Calculated properties

| Formula | Symmetry | System | Method | Calculated energy gap [eV] |
|---|---|---|---|---|
| Hf2WTiSi4 | Pmm2 | - | DFT-HSE06 | 0.0 |
| Sb3AlSe2S2Te2 | Cm, No. 8 | - | M05-2X | 3.1 |
| MgCd2Sn | P4/mmm, No. 123 | in the MgAg2Sn lattice | DFT-PBEsol | 0.0 |
| GeSiC2 | P-6m2, No. 187 | uniaxially strained by +1.5% along [1-100], zero transverse strain | HSE06+D3(BJ) | 2.2 |